{"formula": "the reaction Ir(EtCp)(chd)* → Ir(EtCp)* + chd* on Ir(111) precovered with 3.7 NH per nm²", "case": "1.61 nm² cell, chd: 1,3-cyclohexadiene", "xc": "harmonic transition-state theory on RPBE//rev-vdW-DF2", "remark": "the layer has a lower arrangement that the search missed; the search may have missed a lower arrangement of the layer; DFT didn't follow the whole path; may be too fast, as any rise to the separated fragments isn't counted; the reactant is unbound in this method, so this means little", "log10 of the forward rate constant in s⁻¹ (200 °C)": -4.3, "log10 of the forward rate constant in s⁻¹ (300 °C)": -1.2, "log10 of the forward rate constant in s⁻¹ (400 °C)": 1.1}
{"formula": "a-Si2N2O slab carrying 1.7 NH2, 3.4 OH and 3.4 NH per nm² of surface", "case": "etch step (*NH)2(*O)SiF + HF(g) + NH3(g) → (*NH)2SiF2 + *OH + NH3(g) (HF breaking the Si-O back bond, with NH3 as the proton's relay), 1.18 nm² cell, at the silicon atom that initially has bonds of 1.59 Å to fluorine, 1.64 Å to oxygen and 1.69 and 1.71 Å to nitrogen and loses the 1.64 Å bond", "xc": "r²SCAN+rVV10", "remark": "one patch of a glass that a learned potential made; one site of one small amorphous model; the surface is metastable, as it has a lower form", "zero-point correction to the transition-state energy (relative to the separated reactants) [eV]": 0.24}
{"formula": "hexagonal gallium mononitride", "case": "fluorine–silicon defect pair (F_i–Si_Ga), charge 0, Cs symmetry, local vibrational mode: the 2nd highest of 10 found about its light atoms", "xc": "DFT-r2SCAN", "remark": "further local modes may be missing", "share of the mode's kinetic energy (on an N 2.33 Å from the defect's F)": 0.44, "share of the mode's kinetic energy (on an N 2.34 Å from the defect's F)": 0.32, "share of the mode's kinetic energy (on the defect's F)": 0.10, "share of the mode's kinetic energy (on an N 2.45 Å from the defect's F)": 0.02}
{"formula": "amorphous ZrSiO4", "case": "one H2 molecule, at one cell's bottleneck, in a ring of 2 Zr, 3 Si and 5 O atoms, centred 1.96 Å from the nearest atom of the undisturbed glass, closest contact H to O 2.12 Å", "xc": "PBE0-D3(BJ) on r²SCAN+rVV10 geometries", "remark": "not checked against measurements; a learned potential made the glass", "barrier to permeation (highest point of the easiest path through the glass, relative to the free gas) [eV]": 0.73, "barrier to diffusion (highest point of the easiest path through the glass, relative to the lowest site) [eV]": 0.84}
{"formula": "GaAs(100)-(2×2), ending in As-S pairs", "case": "recoil ejection of As from the surface, kick along the outward normal to the As atom, which has 2 As-Ga and 1 As-S bonds to the surface and is outermost, 1.28 nm² cell at 0 K, one trajectory after a recoil of 6.679 eV", "xc": "r²SCAN molecular dynamics", "greatest force pulling the As back [eV/Å]": 3.84, "rise of the As at the greatest force [Å]": 1.10, "angle of its flight from the normal (as the As comes clear) [degrees]": 58, "kinetic energy of its lateral motion (as the As comes clear) [eV]": 0.32, "kinetic energy of the slab (as the As comes clear) [eV]": 0.81, "largest displacement in the slab (as the As comes clear) [Å]": 1.27}
{"formula": "bixbyite diindium trioxide", "sg": "No. 206", "case": "oxygen–oxygen defect pair (O_i–O_i), charge -2, C1 symmetry, local vibrational mode: the 3rd highest of 5", "xc": "DFT-r2SCAN", "share of the mode's kinetic energy (on an O 2.64 Å from the defect's O)": 0.03}
{"formula": "amorphous gallium-zinc oxide (1:1 Ga:Zn)", "case": "O atom (bonded to 1 Ga and 3 Zn; 3.04 Å from the defect) at an O vacancy (charge 0; the missing O was bonded to 1 Ga and 2 Zn; nearest metals Zn at 1.4 Å, Ga at 1.7 Å, Zn at 1.9 Å, Ga at 3.1 Å and Ga at 3.4 Å)", "xc": "HSE06 on r²SCAN geometries", "remark": "such values missed their lab check; a learned potential made the glass", "quadrupole coupling C_Q of ¹⁷O [MHz]": 3.12}
{"formula": "amorphous indium-gallium oxide (3:1 In:Ga)", "case": "In atom (bonded to 5 O; to 6 O without the defect; 2.33 Å from the defect) at an O vacancy (charge 0; the missing O was bonded to 3 In and 1 Ga; nearest metals Ga at 1.6 Å, In at 2.0 Å, In at 2.3 Å, In at 2.7 Å and Ga at 3.4 Å)", "xc": "HSE06 on r²SCAN geometries", "remark": "such values missed their lab check, which had only other elements; a learned potential made the glass; it may ionize in a larger cell", "quadrupole coupling C_Q of ¹¹⁵In [MHz]": 181}
{"formula": "TaSi2", "sg": "P6222", "case": "dissolved Nb, rich limits set by the pure elements or spontaneous vacancies, ignoring other compounds", "xc": "optB86b-vdW on r²SCAN geometries", "remark": "not checked against measurements", "equilibrium activation energy of diffusion as an interstitial, from its most stable site (Ta-rich) [eV]": 6.38, "equilibrium activation energy of diffusion as an interstitial, from its most stable site (Si-rich) [eV]": 7.74}
{"formula": "a regular Al-O bond near the interface of amorphous Al2O3 on monolayer WSe2", "case": "1.8 Å into the amorphous Al2O3 from interface 1, total charge 0, reaction: among the atoms of Al-O + HF, a step that breaks Al-O and O-H and forms Al-F and O-H", "xc": "HISS", "remark": "one path at one site in one model; a more direct path may be much lower; an end point may not be fully relaxed; may include a change elsewhere in the stack; not checked against measurements", "forward barrier [eV]": 0.78, "reverse barrier [eV]": 0.06}
{"formula": "zinc-blende gallium monophosphide", "sg": "No. 216", "case": "titanium at an interstitial site, in the lowest-lying minimum on its diffusion path", "xc": "DFT-HSE06", "remark": "not checked against measurements", "relaxation volume (charge +1, Fermi level at the valence band top) [Å³]": 11.8, "relaxation volume (charge +1, Fermi level at the conduction band bottom) [Å³]": 8.6}
{"formula": "4H-SiC", "sg": "P63mc", "case": "Ga on Si's site next to interstitial H, on the quasi-cubic site of Si, net spin 1 μB at charge -1 and 0 μB at charge -2", "xc": "HISS", "remark": "one charge is never the lowest (negative U); the pair isn't bound at some charges", "mass-weighted displacement ΔQ between the charge states (-1/-2) [amu^½ Å]": 1.17, "largest displacement of an atom between the charge states (-1/-2) [Å]": 0.25}
{"formula": "rock-salt lead monoselenide", "sg": "No. 225", "case": "tin-on-selenium substitution, each chemical potential set to the energy per atom of the pure element", "xc": "r²SCAN+rVV10 with HSE06 band edges", "remark": "a lower state may be missing; not checked against measurements", "formation energy with Fermi level in mid gap [eV]": 2.96, "most stable charge with Fermi level in mid gap [e]": -2}
{"formula": "pristine Co(0001)", "case": "Cl atom (in Cl4W; bonded to W, and to Co of the surface; one of 3 alike) of the adsorbed product of the step WCl5 → WCl4* + Cl*, coverage = 1.19/nm2", "xc": "RPBE ΔSCF on r²SCAN+rVV10 geometries", "remark": "its lab check passed, but had no case like this; the program warned about the relaxation's electronic state; the product may have lower forms", "core-level Cl 2p3/2 binding energy (from the Fermi level, calibrated to one measured line) [eV]": 198.70}
{"formula": "amorphous gallium-zinc oxide (5:1 Ga:Zn)", "case": "Ga atom (bonded to 5 O; 2.75 Å from the defect) at interstitial H (charge +1; as a hydroxyl; nearest metals Ga at 2.4 Å, Zn at 2.5 Å, Zn at 2.5 Å, Ga at 2.6 Å and Ga at 2.8 Å)", "xc": "DFT-r2SCAN", "remark": "such values missed their lab check; a learned potential made the glass", "quadrupole coupling C_Q of ⁷¹Ga [MHz]": 23.5, "field-gradient asymmetry η": 0.62}
{"formula": "substitutional Be on the Ta site in amorphous Ta4N", "case": "mean value over the sites sampled", "xc": "PBEsol on r²SCAN geometries", "remark": "not checked against measurements; a learned potential made the glass", "substitution energy (against bulk Be and bulk Ta) [eV]": 0.72}
{"formula": "interstitial H in amorphous Sn-Zn-O with an Sn/Zn atomic ratio of 1/2", "xc": "DFT-r2SCAN", "remark": "a learned potential made the glass; not checked against measurements", "standard deviation over sites of the lowest single-hop barrier (charge +1, the proton moves to another O) [eV]": 0.26}
{"formula": "quartz (silicon(IV) oxide)", "sg": "No. 154", "case": "technetium-on-silicon substitution, charge -1, spin 2, about C2 symmetry, nucleus: O with 1 Si at 1.58 Å and 1 Tc at 1.96 Å, 1.96 Å from the atom with the most spin, mean of 2 alike", "xc": "DD-PBE0 on HSE06 geometries", "isotropic ¹⁷O hyperfine coupling a [MHz]": -7.30, "axial ¹⁷O hyperfine coupling b (A∥ = a + 2b) [MHz]": -2.13, "quadrupole coupling eQVzz/h of ¹⁷O [MHz]": -3.73, "net spin on the atom (in its Voronoi cell) [electrons]": 0.146}
{"formula": "Os", "sg": "P63/mmc", "case": "Fe on Os's site", "xc": "DFT-r2SCAN", "Bader charge of Fe [e]": 0.57, "magnetic moment of Fe [μB]": 2.53, "relaxation volume [Å³]": -1.9, "shortest Fe-Os distance [Å]": 2.66}
{"formula": "an extra Co atom in amorphous Ga2O3", "case": "mean over cells' lowest sites", "xc": "HSE06 on r²SCAN geometries", "remark": "not checked against measurements; a learned potential made the glass; this method may prefer other sites", "transition level above valence band (+3/+2) [eV]": 1.14}
{"formula": "clean (110) GaP", "case": "reaction As (adatom) + P (top layer) → As (top layer) + P (adatom) (incorporation of an adatom), in-plane supercell area of 1.25 nm²", "xc": "r²SCAN+rVV10", "remark": "not checked against measurements", "incorporation energy (negative if favourable) [eV]": 0.14}
{"formula": "cubic scandium sesquioxide", "sg": "No. 206", "case": "phosphorus-on-oxygen substitution, optimal growth conditions for doping, P at 0 eV and O at -4.17 eV on a chemical-potential scale where the pure elements are 0", "xc": "r²SCAN with HSE06 band edges", "remark": "an unsure finite-size correction; not checked against measurements", "formation energy with Fermi level at valence band top (charge +7) [eV]": -11.73, "formation energy with Fermi level at valence band top (charge +6) [eV]": -9.70}
{"formula": "isolated slab with 6 metal-atom layers built from bulk P21/c Hf0.5Zr0.5O2 in the (-111) orientation", "case": "alternating Hf/Zr cation planes, unpassivated, 2 Lu_Hf + 1 V_O per 44 Å² surface cell, dopants in the subsurface (second) cation layer", "xc": "LDA on r²SCAN+rVV10 geometries", "remark": "the same calculation in r2SCAN+rVV10 missed its lab check; includes a move of the O vacancy to the surface", "segregation energy from the film's middle (negative if favorable) [eV per Lu]": -0.615}
{"formula": "molybdenum", "sg": "No. 229", "case": "Ir randomly substituted for Mo, N_defects/N_sites = 12.0/100", "xc": "DFT-PBEsol", "density [g/cm³]": 11.8, "volume change from the perfect crystal with as many sites (uncertain by 0.5 points or more) [%]": -0.7}